Calculated properties

Calculations on NiAs-type MoN [P63/mmc] (uniaxially strained by +0.75% along [0001]) with DFT (PBEsol) (remark: doubtful) yield an elastic strain energy of 1.008 meV/atom.